ZnGeAsP in Cc, temperature: 600, bands: hse06, carriers: electrons, doping: 19 | r2SCAN's bands fitted to HSE06's (with spin-orbit coupling) | band gap used in the calculation (HSE06 with spin-orbit coupling): 1.57 eV
Bi3ScS6 in P21/m, temperature: 900, bands: hse06, carriers: holes, doping: 19 | r2SCAN's bands fitted to HSE06's (with spin-orbit coupling) | band gap used in the calculation (HSE06 with spin-orbit coupling): 1.54 eV
ZrSnO₃ in R-3 | r2SCAN's bands fitted to HSE06's (with spin-orbit coupling) | band gap used in the calculation (HSE06 with spin-orbit coupling): 3.14 eV
CaBi₂Ta₂O₉ in Cmc2₁ | r2SCAN's bands fitted to HSE06's (with spin-orbit coupling) | band gap used in the calculation (HSE06 with spin-orbit coupling): 4.01 eV
orthorhombic MgGeN2 in Pna21 | r2SCAN's bands fitted to HSE06's (with spin-orbit coupling) | band gap used in the calculation (HSE06 with spin-orbit coupling): 4.14 eV
CaBi₄O₉ in P2/c | r2SCAN's bands fitted to HSE06's (with spin-orbit coupling) | band gap used in the calculation (HSE06 with spin-orbit coupling): 2.13 eV
brownmillerite-type Sr₂In₂O₅ | r2SCAN's bands fitted to HSE06's (with spin-orbit coupling) | band gap used in the calculation (HSE06 with spin-orbit coupling): 2.31 eV
In4Se3S in Cm, temperature: 300, bands: hse06, carriers: electrons, doping: 19 | r2SCAN's bands fitted to HSE06's (with spin-orbit coupling) | band gap used in the calculation (HSE06 with spin-orbit coupling): 1.27 eV
Mg₂ZnBN₃ in P6₃/mmc | r2SCAN's bands fitted to HSE06's (with spin-orbit coupling) | band gap used in the calculation (HSE06 with spin-orbit coupling): 2.07 eV
LiCuGa2Te4 in I-4 | r2SCAN's bands fitted to HSE06's (with spin-orbit coupling) | band gap used in the calculation (HSE06 with spin-orbit coupling): 1.59 eV
orthorhombic Bi₂Se₃ | r2SCAN's bands fitted to HSE06's (with spin-orbit coupling) | band gap used in the calculation (HSE06 with spin-orbit coupling): 0.99 eV
CuGa₃P₂Se₂ in P-4m2 | r2SCAN's bands fitted to HSE06's (with spin-orbit coupling) | band gap used in the calculation (HSE06 with spin-orbit coupling): 1.53 eV
Mo₂TeSe₃ in P3m1 | r2SCAN's bands fitted to HSE06's (with spin-orbit coupling) | band gap used in the calculation (HSE06 with spin-orbit coupling): 1.02 eV
LaF₃ in P6₃/mmc | r2SCAN's bands fitted to HSE06's (with spin-orbit coupling) | band gap used in the calculation (HSE06 with spin-orbit coupling): 9.45 eV
HgCd₃Se₄ in P-43m | r2SCAN's bands fitted to HSE06's (with spin-orbit coupling) | band gap used in the calculation (HSE06 with spin-orbit coupling): 0.94 eV
Na2SiSe3 in Cmc21 | r2SCAN's bands fitted to HSE06's (with spin-orbit coupling) | band gap used in the calculation (HSE06 with spin-orbit coupling): 3.16 eV
BaCu₂O₂ in I4₁/amd | r2SCAN's bands fitted to HSE06's (with spin-orbit coupling) | band gap used in the calculation (HSE06 with spin-orbit coupling): 2.70 eV
rock-salt SrSe in Fm-3m | r2SCAN's bands fitted to HSE06's (with spin-orbit coupling) | band gap used in the calculation (HSE06 with spin-orbit coupling): 2.92 eV
CuAlTeSe in Cc | r2SCAN's bands fitted to HSE06's (with spin-orbit coupling) | band gap used in the calculation (HSE06 with spin-orbit coupling): 2.10 eV
AuAsS in Pca21 | r2SCAN's bands fitted to HSE06's (with spin-orbit coupling) | band gap used in the calculation (HSE06 with spin-orbit coupling): 0.92 eV
MgZn4Te5 in I-4, temperature: 600, bands: hse06, carriers: electrons, doping: 19 | r2SCAN's bands fitted to HSE06's (with spin-orbit coupling) | band gap used in the calculation (HSE06 with spin-orbit coupling): 2.19 eV
Cu₂ZnGeTeS₃ in P1, temperature: 600, bands: hse06, carriers: electrons, doping: 19 | r2SCAN's bands fitted to HSE06's (with spin-orbit coupling) | band gap used in the calculation (HSE06 with spin-orbit coupling): 1.58 eV
Al₂TeSe₄ in I4/m | r2SCAN's bands fitted to HSE06's (with spin-orbit coupling) | band gap used in the calculation (HSE06 with spin-orbit coupling): 2.09 eV
Cu₂ZnSiTe₃S in Cm | r2SCAN's bands fitted to HSE06's (with spin-orbit coupling) | band gap used in the calculation (HSE06 with spin-orbit coupling): 1.11 eV